With BEEF-vdW, we obtain for the (010) surface of Nb2VSe4 (space group C2/m) (8.6 Å film) (remark: not the ground state; doubtful: it includes the strain energy of another functional's geometry) a surface energy per unit area of 0.98 J m-2.

With HSE06, we obtain for ZrCd(101) surface (space group P4/nmm) (film thickness 8.7 Å) an average DOS within approximately ±0.2 eV of the Fermi level of 0.716 states/eV per atom.

With GGA-PBEsol, we obtain for Ru substituting for Rh (next to 6 Al and 3 U) in URhAl (space group P-62m) (16.7% Ru) an a of 6.670 Å, a lattice parameter c of 4.170 Å, an avg. dopant–NN distance (9 neighbors) of 2.679 Å and a relative change in mean atomic volume of -0.336 %.

With HSE06, we obtain for Tl2HgBr4(001) surface (space group C2/m) (film thickness 7.7 Å) a calculated lowest direct bandgap of 3.490 eV.

With HISS, we obtain for Rb3RhH6(110) surface (space group Fm-3m) (film thickness 9.1 Å) an electron affinity of 1.58 eV.

Calculations on the (11-20) surface of Cs2Rb2HgBi2 (space group R-3m) (6.4 Å film) with r²SCAN yield a surface energy per unit area of 0.17 J m-2.

With PET-OMAD-S (machine-learned potential), we obtain for Pb3ZnSSe3 (space group Amm2) a shear modulus (VRH average) of 15.00 GPa, an E_Hill of 39.71 GPa, a maximum zone-centre vibrational frequency of the computational cell of 232.1 1/cm, a Voigt-Reuss-Hill Poisson ratio ν_VRH of 0.324, a polycrystalline longitudinal elastic wave velocity vl of 2.795 km/s and a polycrystalline shear wave velocity of 1.427 km/s.

With HSEsol, we obtain for Co4NiAl5 (space group P4/mmm) an average DOS within approximately ±0.2 eV of the Fermi level of 0.287 states/eV per atom.

Calculations on GaAlS3 (space group R32) with HSE12 yield a calculated widest gap in the density of states around EF of 2.669 eV and a calculated E_LUMO − E_HOMO of 2.669 eV.

Calculations on CaSn4Se5 (space group Immm) with HSE06 (remark: doubtful: the k-points may have missed a band edge, or a crossing of bands) yield a calculated widest gap in the density of states around EF of 0.548 eV and a calculated E_LUMO − E_HOMO of 0.548 eV.

Calculations on RbKMgH4(100) surface (space group I4mm) (film thickness 10.1 Å) with GGA-PBEsol yield an electron affinity of 0.90 eV.

Calculations on Cs2ZnSi(010) surface (space group Cmcm) (film thickness 15.5 Å) with GGA-PBEsol yield an electron affinity of 0.54 eV.

With LDA, we obtain for a neutral As-on-In antisite (next to 2 As and 2 Sb) in ordered InAs0.2Sb0.8 (space group Cm) (30-atom cell, chemical potentials of the pure elements) (remark: doubtful: it includes the strain energy of another functional's geometry) a formation enthalpy of 1.42 eV.

With r²SCAN, we obtain for a neutral O-site vacancy (next to 4 Sc) in Sc2Ir2O7 (space group Fd-3m) (44-atom supercell) an average displacement of first-nearest-neighbor atoms away from the defect site of 0.172 Å and a maximum host-atom displacement Δr_max of 0.261 Å.

With PET-OMat-S (machine-learned potential), we obtain for MgPt2Ga (space group P6_3/mmc) a volume per atom of 17.1 Å^3/atom.

With SevenNet-l3i5 (machine-learned potential), we obtain for a neutral Pt-site vacancy (next to 8 Al, 1 Ni and 5 Pt) in IrPt2Ni3Al6 (space group P4mm) (48-atom cell, chemical potentials of the pure elements) a formation enthalpy of 1.32 eV.